formula  symmetry  case  functional  remark  a_iso(¹¹⁹Sn) [MHz]  axial component b of the tin-119 hyperfine tensor (A∥ = A_iso + 2b) [MHz]
rutile SnO2  -  pair made of substitutional gallium on the tin site and substitutional zinc on the tin site (GaSn–ZnSn), charge -2, spin 1/2, about Cs symmetry, nucleus: Sn with 6 O at 2.01 to 2.09 Å, 4.74 Å from the atom with the most spin  PBEsol on HSE06 geometries  the isotropic part lacks core polarization  34.8  0.46
zinc-blende GaAs  F-43m  Sn on As's site, charge 0, spin 1/2, about C1 symmetry, nucleus: Sn with 4 Ga at 2.54 to 2.65 Å, part of the defect and with the most spin  r²SCAN on HSE06 geometries  probably depends on the cell's size; sensitive to the k-mesh; rough, as it's sensitive to the k-mesh; the isotropic part lacks core polarization  228  -206
monoclinic HfO2  -  pair made of substitutional tin on the hafnium site and substitutional zirconium on the hafnium site (SnHf–ZrHf), charge -1, spin 1/2, about C1 symmetry, nucleus: Sn with 6 O at 2.07 to 2.36 Å, part of the defect and with the most spin  r²SCAN on HSE06 geometries  this charge is never the stable one; the isotropic part lacks core polarization  -26631  -65.1
diamond cubic Si  Fd-3m  Sn on Si's site next to interstitial Cr, charge +1, spin 5/2, about C2v symmetry, nucleus: Sn with 4 Si at 2.52 to 2.61 Å and 1 Cr at 2.84 Å, part of the defect, 2.84 Å from the atom with the most spin  r²SCAN on HSE06 geometries  the isotropic part lacks core polarization  30.4  -16.0
cubic Y2O3  -  substitutional tin on the yttrium site (SnY), charge 0, spin 1/2, on the Y site with 6 O at a mean 2.28 Å, about S6 symmetry, nucleus: Sn with 6 O at 2.27 to 2.28 Å, part of the defect and with the most spin  PBEsol on HSE06 geometries  this charge is never the stable one; the isotropic part lacks core polarization  -19996  -5.29